{"formula": "Ag1 La1 O6 Ti2", "sg": "R3", "xc": "r²SCANh", "net magnetization [μB/atom]": 0.00}
{"formula": "Li2ZnSeS", "sg": "R3m", "xc": "r2SCAN", "atomic volume [Å3/atom]": 19.0}
{"formula": "Al3 Li1 Sb2 Si1", "sg": "P3m1", "xc": "r2SCAN", "atomic volume [Å3/atom]": 24.1}
{"formula": "Na2CdGeSe4", "sg": "I-4", "xc": "HSE06", "calculated Eg [eV]": 2.50}
{"formula": "In4Bi3", "sg": "P21/m", "case": "(10-1) surface", "xc": "r²SCAN+rVV10", "remark": "perhaps lowered by a distortion", "surface energy per unit area [J/m2]": 0.51}
{"formula": "O6 Se1 Si3", "sg": "Cm", "xc": "G0W0@r²SCAN, before the exciton", "calculated Eg (G0W0, no excitonic correction) [eV]": 4.18}
{"formula": "Au2S", "sg": "Pn-3m", "xc": "r²SCAN+rVV10", "net magnetization [μB/atom]": 0.00}
{"formula": "C54 niobium disilicide", "expt.": "NbSi2 (P6222): formation enthalpy = -32.1 kcal/mol (298 K)", "xc": "r2SCAN", "formation energy [eV/atom]": -0.51}
{"formula": "ZrTiO4", "sg": "Pc", "expt.": "ZrTiO4 (Pbcn): formation enthalpy = -2024.1 kJ/mol (298 K)", "xc": "r²SCAN+rVV10", "formation energy [eV/atom]": -3.58}
{"formula": "Al2 C1 Ga1", "sg": "R-3m", "xc": "r²SCAN, from the Fermi surface", "direction-averaged plasma frequency [eV]": 5.05}
{"formula": "La3 O7 V1", "sg": "Cm", "xc": "HSE06", "calculated smallest direct gap [eV]": 4.04}
{"formula": "Ga2 Ge3 La3 Li2 O5", "sg": "R-3m", "xc": "r2SCAN", "ρ_calc [g cm⁻³]": 5.65, "energy relative to the most stable decomposition products [meV per atom]": 76, "cohesive energy [eV/atom]": 5.13, "total density of states (TDOS) at EF [per eV per atom]": 0.07}
{"formula": "YScCSe", "sg": "R3m", "case": "temperature: 300", "xc": "Boltzmann equation in PET-MAD, on a structure that the potential relaxed and DFT didn't", "mean LTC at room temperature (phonon Boltzmann equation, machine-learned force field) [W/(m·K)]": 7.49, "BTE-calculated κ_latt in the direction of easiest heat flow at room temperature (ML interatomic potential) [W/(m·K)]": 8.22, "min. principal κL (300 K, BTE, MLIP) [W/(m·K)]": 7.13, "ratio of largest to smallest principal lattice thermal conductivity at room temperature from the phonon Boltzmann equation with a machine-learnt potential": 1.15, "MLIP-BTE average κ_lat at room temperature with no isotope scattering [W/(m·K)]": 7.70, "average phonon broadening relative to mode frequency at room temperature from the BTE with a machine-learning force field [%]": 1.75}
{"formula": "Ba2HgTaO6", "sg": "Fm-3m", "case": "(210) surface", "xc": "r²SCAN+rVV10", "surface energy per unit area [J/m2]": 1.06}
{"formula": "Cu1 Li2 Sb1", "sg": "F-43m", "case": "temperature: 300", "xc": "Boltzmann equation in r²SCAN+rVV10", "average κL at room temperature (BTE, r2SCAN) [W/(m·K)]": 4.62, "smallest principal value of the lattice thermal conductivity tensor at room temperature from the Boltzmann transport equation with r²SCAN [W/(m·K)]": 4.62, "lattice thermal conductivity anisotropy ratio κ_max/κ_min at room temperature (BTE, r2SCAN)": 1.00, "⟨Γ/ω⟩ (phonon BTE, r2SCAN, 300 K) [%]": 2.76, "coherence fraction κC/(κP + κC) at room temperature from r2SCAN BTE calculations [%]": 4.94}
{"formula": "Bi1 Hf2 K1 Pt2 Sb2", "sg": "P3m1", "xc": "HSE06", "calculated smallest direct gap [eV]": 0.45}